DFT results

| Crystal | Case | Functional | Remark | Sr 3d core-level binding energy shift from the defect-free crystal [eV] | Initial-state contribution to the Sr 3d core-level shift relative to the perfect crystal [eV] | Final-state term of the Sr 3d CLS (referenced to the defect-free bulk) [eV] |
|---|---|---|---|---|---|---|
| antiferrodistortive O3SrTi | La atom occupying a Sr lattice site, charge +1, atom: Sr with 12 O at 2.64 to 2.90 Å, 3.9 Å from the defect | r2SCAN ΔSCF | such values missed their lab check, which had only other elements | -0.07 | -0.08 | 0.01 |